DFT results

missing O atom near the interface of noncrystalline Al$_{2}$O$_{3}$ with the β-Ga$_{2}$O$_{3}$($\bar{2}$01) surface, 6.0 Å into the β-Ga2O3 from interface 2, at a site bonded to 4 Ga by HSE06 (remark: one site in one model; this method missed its lab check) => defect transition energy (+2/0) measured upward from the top of the β-Ga$_{2}$O$_{3}$ valence band 3.44 eV, transition level below conduction band of β-Ga2O3 (+2/0) 0.75 eV, E$_{t}$ − E$_{v}$ (+2/0), a-Al$_{2}$O$_{3}$ 2.75 eV, (+2/0) charge transition level below the CBM of amorphous Al$_{2}$O$_{3}$ 2.69 eV
β-phase Si$_{3}$N$_{4}$(0001) with surface group densities of 6.0 nm⁻² (NH$_{2}$) and 6.0 nm⁻² (NH), reaction N-SiH(NMe2)2* + NH3 → N-SiH(NH2)(NMe2)* + HNMe2 (co-reactant's ligand exchange; following N-H* + SiH(NMe2)3 → N-SiH(NMe2)2* + HNMe2; the grafted Si is bonded to one NH of the surface), 1.50 nm² simulation cell by r2SCAN+rVV10 (remark: this method missed its lab check on barriers) => energy barrier measured from the adsorbed state 1.63 eV, TS energy vs. separated reactants 1.23 eV, reverse barrier height with respect to the products in their adsorbed state 1.45 eV
α-cristobalite SiO$_{2}$(101) with single silanols (one OH per surface Si) at 4.9 per nm², reaction O-SiMe3* + Hf(NEtMe)4 → O-Hf(NEtMe)3* + SiMe3(NEtMe) (inhibitor's displacement; following O-H* + SiMe3(NMe2) → O-SiMe3* + HNMe2; the grafted Si is bonded to one O of the surface), 1.63 nm² simulation cell by r2SCAN+rVV10 (remark: not checked against measurements; a higher saddle may lie on the way) => energy barrier measured from the adsorbed state 2.32 eV, TS energy vs. separated reactants 1.17 eV
a-In–Ga–Zn–O with cation ratio In:Ga:Zn = 2:3:1, In atom (neighbours O at 2.08, 2.09, 2.11, 2.16 and 2.17 Å; nearest metal Ga at 3.10 Å; 4.34 Å from the defect) at an O vacancy (charge +1; the missing O was bonded to 2 In and 1 Ga; nearest metals Ga at 1.8 Å, In at 2.5 Å, In at 2.5 Å, Zn at 2.9 Å and Ga at 3.0 Å) by HSE06 on r2SCAN geometries (remark: a learned potential made the glass; it may ionize in a larger cell; this form is never the stable one in HSE06) => s-orbital spin population in the atom's PAW sphere 0.004 electrons, on-site p spin magnetisation within the PAW radius 0.001 electrons, n$_{d}$↑ − n$_{d}$↓ in the atom's PAW sphere 0.000 electrons
water attack on Si(OH)$_{3}$-Cl with Si–Cl bond rupture in aqueous media, model with 3 extra explicit waters, reacting associatively in pure water by DLPNO-CCSD(T)/CBS//B3LYP-D4 plus ωB97M-V/SMD solvation (remark: this method missed its lab check) => complexation free energy at 25 °C (reactant complex minus separated reactants) 5.9 kJ/mol, activation free energy from the separated reactants to the first transition state (Si–O bond formation) at 25 °C 43.9 kJ/mol, ΔG$_{IM}$ relative to the sum of the isolated reactants (adduct intermediate, T = 25 °C) 23.8 kJ/mol, ΔG$_{TS2}$ relative to the free reactants (Si-Cl breaking, T = 25 °C) 28.0 kJ/mol, ΔG of the product complex vs. separated reactants (25 °C) -14.4 kJ/mol
a-In–Ga–Zn–O with cation ratio In:Ga:Zn = 1:2:1, O atom (bonded to 3 Ga; 3.22 Å from the defect) at an O vacancy (charge +2; the missing O was bonded to 1 In, 2 Ga and 1 Zn; nearest metals Ga at 2.4 Å, Zn at 2.5 Å, In at 2.5 Å, Ga at 2.8 Å and Ga at 3.6 Å) by LAK on r2SCAN geometries (remark: such values missed their lab check; a learned potential made the glass) => ¹⁷O quadrupolar coupling constant C_Q 3.15 MHz
the gas-phase dissociative electron attachment e⁻ + HMe-amd → CH3NHCNCH3⁻ + CH3, parent molecule: N,N'-dimethylacetamidine by r2SCAN-D4//ωB97X-D3(BJ) (remark: not checked against measurements) => 0 K thermochemical threshold energy 2.81 eV
zinc-blende boron monophosphide, O on the P site (OP), +1 charge state, 1 × 10²⁰ defects per cm³, excluding phonon scattering by free carriers by r2SCAN + T-matrix and Boltzmann transport (remark: this method missed its lab check on dopants that give free carriers) => k$_{L}$ (T = 200 K) 337 W/m·K, k$_{L}$ (T = 400 K) 163 W/m·K, k$_{L}$ (T = 600 K) 116 W/m·K